## lanthanum nickel carbide La<sub>3</sub>NiC<sub>4</sub> [C2/m, #12]
r2SCAN results
remark: metallic, and in good metals electrons carry most of the heat
bulk-to-shear modulus ratio: 3.24
speed of longitudinal sound waves: 4.52 km s⁻¹
transverse acoustic velocity: 2.11 km s⁻¹
mean sound speed: 2.38 km s⁻¹
Debye temperature (Θ<sub>D</sub>): 274 K
lower limit of lattice thermal conductivity: 0.73 W/m-K

## Sc<sub>4</sub>NiRh<sub>2</sub>Pt intermetallic [R-3m, #166]
r2SCAN results
remark: metallic, and in good metals electrons carry most of the heat
bulk-to-shear modulus ratio: 2.96
speed of longitudinal sound waves: 5.04 km s⁻¹
transverse acoustic velocity: 2.43 km s⁻¹
mean sound speed: 2.74 km s⁻¹
Debye temperature (Θ<sub>D</sub>): 319 K
lower limit of lattice thermal conductivity: 0.85 W/m-K

## La<sub>2</sub>Co<sub>2</sub>Si<sub>2</sub>C [C2/m, #12]
r2SCAN results
remark: metallic, and in good metals electrons carry most of the heat
bulk-to-shear modulus ratio: 1.73
speed of longitudinal sound waves: 5.17 km s⁻¹
transverse acoustic velocity: 2.96 km s⁻¹
mean sound speed: 3.29 km s⁻¹
Debye temperature (Θ<sub>D</sub>): 375 K
lower limit of lattice thermal conductivity: 0.91 W/m-K

## Ir<sub>2</sub>CuAl<sub>4</sub> intermetallic [R-3m, #166]
r2SCAN results
remark: metallic, and in good metals electrons carry most of the heat
bulk-to-shear modulus ratio: 2.22
speed of longitudinal sound waves: 5.56 km s⁻¹
transverse acoustic velocity: 2.95 km s⁻¹
mean sound speed: 3.29 km s⁻¹
Debye temperature (Θ<sub>D</sub>): 401 K
lower limit of lattice thermal conductivity: 1.1 W/m-K